Crystal & Symmetry & System & Functional & Remark & Result \\
\hline
NbW$_{3}$S$_{6}$Se$_{2}$ & Imm2, #44 & bismuth atom occupying a selenium lattice site, 1 in 4 & BEEF-vdW & - & mean density of states in a window of roughly ±0.4 eV centred on E$_{F}$ 0.374 states/eV per atom \\
NbWMo2C2 & P21 & - & SOGGA & - & mean density of states in a window of roughly ±0.4 eV centred on E$_{F}$ 0.498 states/eV per atom \\
merenskyite (palladium ditelluride) & - & antimony atom occupying a palladium lattice site, 1 in 9 & r²SCAN+rVV10 & doubtful & mean density of states in a window of roughly ±0.4 eV centred on E$_{F}$ 0.434 states/eV per atom \\
Mg3Ga & Pmmn & Sn substituting for Ga, 1 in 8 & PBEsol & - & mean density of states in a window of roughly ±0.4 eV centred on E$_{F}$ 0.423 states/eV per atom \\
Ca$_{4}$AuGa$_{3}$ & Pmm2, #25 & neutral missing calcium atom (next to 2 Au and 5 Ga), 32-atom cell & r²SCAN+rVV10+SOC & - & mean density of states in a window of roughly ±0.4 eV centred on E$_{F}$ 0.613 states/eV per atom \\
W$_{3}$Ge & Pm-3n, #223 & neutral interstitial hydrogen atom, 32-atom cell & HSE12s & - & mean density of states in a window of roughly ±0.4 eV centred on E$_{F}$ 0.377 states/eV per atom \\
Pt$_{2}$SnBi & P-6m2, #187 & - & r²SCAN-L & - & mean density of states in a window of roughly ±0.4 eV centred on E$_{F}$ 0.439 states/eV per atom \\
Ba$_{2}$Pt$_{6}$GaGe & R-3m, #166 & neutral missing platinum atom, 30-atom cell & HSE06 & - & mean density of states in a window of roughly ±0.4 eV centred on E$_{F}$ 0.303 states/eV per atom \\
SrRh$_{2}$SiGe & I4mm, #107 & arsenic atom occupying a germanium lattice site, 1 in 5 & r²SCAN+SOC & - & mean density of states in a window of roughly ±0.4 eV centred on E$_{F}$ 0.340 states/eV per atom \\
Ba2Mg3Al & R-3m & neutral Al vacancy, 24-atom cell & r2SCAN & - & mean density of states in a window of roughly ±0.4 eV centred on E$_{F}$ 0.794 states/eV per atom \\
neptunium diboride & P6/mmm, #191 & neutral missing neptunium atom, 24-atom cell & HISS & - & mean density of states in a window of roughly ±0.4 eV centred on E$_{F}$ 0.337 states/eV per atom; spin polarization P close to the Fermi level 4.48 %; total spin magnetic moment of the cell 3.443 μB; largest single-site spin moment (m$_{max}$) 2.915 μB \\
Ca$_{4}$Al$_{2}$N & I4$_{1}$/amd, #141 & - & r²SCAN+D3(BJ)-ATM & - & mean density of states in a window of roughly ±0.4 eV centred on E$_{F}$ 0.339 states/eV per atom \\
V$_{5}$Pd & C2/m, #12 & niobium atom occupying a vanadium lattice site (site 2 of 3), 1 in 20 & HISS & - & mean density of states in a window of roughly ±0.4 eV centred on E$_{F}$ 0.679 states/eV per atom \\
AuCu$_{3}$Zn$_{4}$ & P4/mmm, #123 & tin atom occupying a zinc lattice site, 1 in 16 & r2SCAN & - & mean density of states in a window of roughly ±0.4 eV centred on E$_{F}$ 0.234 states/eV per atom \\
Ti$_{2}$PtAl$_{3}$ & Imma, #74 & neutral missing titanium atom (next to 10 Al and 2 Ti), 24-atom cell & PBEsol & - & mean density of states in a window of roughly ±0.4 eV centred on E$_{F}$ 0.650 states/eV per atom \\
Co$_{3}$AsO$_{8}$ & R-3m, #166 & - & r2SCAN & - & mean density of states in a window of roughly ±0.4 eV centred on E$_{F}$ 0.472 states/eV per atom; spin polarization P close to the Fermi level -75.37 %; largest single-site spin moment (m$_{max}$) 0.477 μB \\
La$_{2}$Cu$_{4}$GeSb$_{3}$ & P-4m2, #115 & - & r2SCAN & - & mean density of states in a window of roughly ±0.4 eV centred on E$_{F}$ 0.195 states/eV per atom \\
LaIr2Al3 & P6/mmm & Sr substituting for La, 1 in 6 & r²SCAN-L & - & mean density of states in a window of roughly ±0.4 eV centred on E$_{F}$ 0.579 states/eV per atom \\
Cr2B & I4/mcm & Cl substituting for B, 12.5% Cl & r2SCAN & - & mean density of states in a window of roughly ±0.4 eV centred on E$_{F}$ 0.790 states/eV per atom \\
Ta$_{7}$Mo & P-1, #2 & hafnium atom occupying a tantalum lattice site (next to 4 Mo and 4 Ta), 1 in 28 & r2SCAN & - & mean density of states in a window of roughly ±0.4 eV centred on E$_{F}$ 1.149 states/eV per atom \\
SrRuSi$_{3}$ & I4mm, #107 & aluminum atom occupying a silicon lattice site (4-fold site), 1 in 27 & AM05 & - & mean density of states in a window of roughly ±0.4 eV centred on E$_{F}$ 0.502 states/eV per atom \\
SrIr$_{2}$In$_{9}$ & P6/mmm, #191 & neutral missing iridium atom, 36-atom cell & r²SCAN+D3(BJ)-ATM+SOC & - & mean density of states in a window of roughly ±0.4 eV centred on E$_{F}$ 0.314 states/eV per atom \\
Y$_{3}$Ir$_{2}$In$_{4}$ & P-6, #174 & neutral interstitial hydrogen atom, 27-atom cell & vdW-DF-cx & - & mean density of states in a window of roughly ±0.4 eV centred on E$_{F}$ 0.555 states/eV per atom \\
Sc$_{2}$SbS & Pnma, #62 & - & PBEsol & - & mean density of states in a window of roughly ±0.4 eV centred on E$_{F}$ 0.439 states/eV per atom \\
In$_{4}$PSb$_{3}$ & Cm, #8 & - & LDA & - & mean density of states in a window of roughly ±0.4 eV centred on E$_{F}$ 0.073 states/eV per atom \\
UPtAl & P-62m, #189 & neutral missing platinum atom (next to 3 Al and 6 U), 27-atom cell & PBEsol+SOC & doubtful & mean density of states in a window of roughly ±0.4 eV centred on E$_{F}$ 1.571 states/eV per atom; total spin magnetic moment of the cell 6.248 μB; largest single-site spin moment (m$_{max}$) 1.310 μB; max. abs. orbital moment on a single atom 1.477 μB \\
Mg$_{5}$HfAu$_{6}$ & P-1, #2 & neutral antisite hafnium on the magnesium sublattice (site 1 of 3), 24-atom cell & HSE06 & - & mean density of states in a window of roughly ±0.4 eV centred on E$_{F}$ 0.342 states/eV per atom \\
CaYSc$_{2}$Se$_{4}$ & P2/m, #10 & neutral antisite yttrium on the calcium sublattice, 32-atom cell & r²SCAN+SOC & - & mean density of states in a window of roughly ±0.4 eV centred on E$_{F}$ 0.520 states/eV per atom \\
orthorhombic MnAl$_{6}$ & - & silicon atom occupying an aluminum lattice site (site 2 of 3), 8.33% Si & HSEsol & - & mean density of states in a window of roughly ±0.4 eV centred on E$_{F}$ 0.251 states/eV per atom \\
NiAs-type AlP & P63/mmc & Ru substituting for Al, 1 in 18 & PBEsol & - & mean density of states in a window of roughly ±0.4 eV centred on E$_{F}$ 0.221 states/eV per atom \\
TiNbS$_{4}$ & P2/m, #10 & - & rev-vdW-DF2 & - & mean density of states in a window of roughly ±0.4 eV centred on E$_{F}$ 0.459 states/eV per atom; excess enthalpy over a mechanical mixture of P-3m1 TiS$_{2}$ and P-3m1 NbS$_{2}$ 1.014 meV per atom \\
Zr$_{2}$TiPt$_{4}$Si$_{4}$ & Immm, #71 & - & HISS & - & mean density of states in a window of roughly ±0.4 eV centred on E$_{F}$ 0.142 states/eV per atom; excess enthalpy over a mechanical mixture of Immm Zr$_{3}$Pt$_{4}$Si$_{4}$ and Immm Ti$_{3}$Pt$_{4}$Si$_{4}$ 34.68 meV per atom \\